{"compound": "TaCu2Zn", "space_group": "P4/mmm", "method": "r2SCAN", "ε_2^inter(3 eV)": 16, "ε_2^inter(5 eV)": 8.6}
{"compound": "Pa2Os2In", "space_group": "P4/mbm", "method": "r2SCAN", "ε_2^inter(3 eV)": 22, "ε_2^inter(5 eV)": 13}
{"compound": "HfRhPtAu", "space_group": "I-4m2", "method": "r2SCAN", "ε_2^inter(0.5 eV)": 13, "ε_2^inter(0.75 eV)": 21, "ε_2^inter(1 eV)": 31, "ε_2^inter(1.25 eV)": 30, "ε_2^inter(1.5 eV)": 24, "ε_2^inter(2 eV)": 18}
{"compound": "MgRh3Sn2", "space_group": "Cmmm", "method": "r2SCAN", "ε_2^inter(3 eV)": 11, "ε_2^inter(5 eV)": 8.9}
{"compound": "Ba2GaSb2", "space_group": "Ibam", "method": "r²SCAN+rVV10", "ε_2^inter(3 eV)": 11, "ε_2^inter(5 eV)": 7.4}
{"compound": "CaYZn2Al2", "space_group": "P-3m1", "method": "r2SCAN", "ε_2^inter(0.5 eV)": 27, "ε_2^inter(0.75 eV)": 31, "ε_2^inter(1 eV)": 36, "ε_2^inter(1.25 eV)": 24, "ε_2^inter(1.5 eV)": 23, "ε_2^inter(2 eV)": 14}
{"compound": "TiPt2Al2", "space_group": "Pmmn", "method": "r2SCAN", "ε_2^inter(0.5 eV)": 33, "ε_2^inter(0.75 eV)": 38, "ε_2^inter(1 eV)": 30, "ε_2^inter(1.25 eV)": 22, "ε_2^inter(1.5 eV)": 22, "ε_2^inter(2 eV)": 19}
{"compound": "Sc4SnC2S", "space_group": "P-6m2", "method": "r2SCAN", "ε_2^inter(0.5 eV)": 1.1, "ε_2^inter(0.75 eV)": 1.4, "ε_2^inter(1 eV)": 3.6, "ε_2^inter(1.25 eV)": 11, "ε_2^inter(1.5 eV)": 16, "ε_2^inter(2 eV)": 14}
{"compound": "LaYAgAl", "space_group": "F-43m", "method": "r2SCAN", "ε_2^inter(0.5 eV)": 34, "ε_2^inter(0.75 eV)": 63, "ε_2^inter(1 eV)": 33, "ε_2^inter(1.25 eV)": 24, "ε_2^inter(1.5 eV)": 23, "ε_2^inter(2 eV)": 17}
{"compound": "Sc2Mn3Ru", "space_group": "P63/mmc", "method": "r2SCAN", "ε_2^inter(0.5 eV)": 63, "ε_2^inter(0.75 eV)": 57, "ε_2^inter(1 eV)": 41, "ε_2^inter(1.25 eV)": 37, "ε_2^inter(1.5 eV)": 31, "ε_2^inter(2 eV)": 23}
{"compound": "MgAu5Ge", "space_group": "P4/mmm", "method": "r2SCAN", "ε_2^inter(3 eV)": 8.3, "ε_2^inter(5 eV)": 4.7}
{"compound": "Y6Pd13Al4", "space_group": "Im-3m", "method": "r2SCAN", "ε_2^inter(0.5 eV)": 76, "ε_2^inter(0.75 eV)": 59, "ε_2^inter(1 eV)": 56, "ε_2^inter(1.25 eV)": 26, "ε_2^inter(1.5 eV)": 17, "ε_2^inter(2 eV)": 14}
{"compound": "Ag8P", "space_group": "I4/mmm", "method": "r2SCAN", "ε_2^inter(0.5 eV)": 68, "ε_2^inter(0.75 eV)": 69, "ε_2^inter(1 eV)": 62, "ε_2^inter(1.25 eV)": 42, "ε_2^inter(1.5 eV)": 25, "ε_2^inter(2 eV)": 13}
{"compound": "MgCu4Zn", "space_group": "F-43m", "method": "r2SCAN", "ε_2^inter(3 eV)": 7.5, "ε_2^inter(5 eV)": 5.0}
{"compound": "Ba3Zn2Sn7", "space_group": "Cmmm", "method": "r2SCAN", "ε_2^inter(0.5 eV)": 79, "ε_2^inter(0.75 eV)": 48, "ε_2^inter(1 eV)": 44, "ε_2^inter(1.25 eV)": 34, "ε_2^inter(1.5 eV)": 24, "ε_2^inter(2 eV)": 18}
{"compound": "Y3InTe2", "space_group": "Immm", "method": "r²SCAN+rVV10", "ε_2^inter(0.5 eV)": 25, "ε_2^inter(0.75 eV)": 25, "ε_2^inter(1 eV)": 21, "ε_2^inter(1.25 eV)": 17, "ε_2^inter(1.5 eV)": 14, "ε_2^inter(2 eV)": 10}